First-principles data

[HSE06 hybrid DFT] Ge, Cu at a substitutional site, at the measured lattice, charge -2, spin 1/2, about Cs symmetry, nucleus: Ge with 4 Ge at 2.45 to 2.46 Å, 2.46 Å from the atom with the most spin, mean of 2 alike (remark: probably depends on the cell's size; sensitive to the k-mesh; the isotropic part lacks core polarization): ⁷³Ge isotropic HF parameter a = -6.35 MHz, ⁷³Ge axial hyperfine parameter b (defined by A∥ = a + 2b) = -1.65 MHz